DFT results

According to r²SCAN, LiPt2Ga4 (P4/mmm) has an average volume per atom of 15.6 Å3/atom.
At the PBE level, Eu4O3Cl2 (P-3m1) shows an average volume per atom of 22.0 Å3/atom.
According to PBE, Ti3Co5Al3 (Imm2) has an average volume per atom of 13.1 Å3/atom.
At the r²SCAN level, Y4MgPt4Sn (P4/mbm) shows an average volume per atom of 22.0 Å3/atom.
According to r²SCAN, Cd3MnSe4 (Pmn21) has an average volume per atom of 27.9 Å3/atom.
According to r²SCAN, LiOsO3 (Pnna) has an average volume per atom of 10.6 Å3/atom.
According to r²SCAN, SrNi3O6 (C2/m) has an average volume per atom of 12.2 Å3/atom.
According to r²SCAN, Ti2PbBi (P-6m2) has an average volume per atom of 23.5 Å3/atom.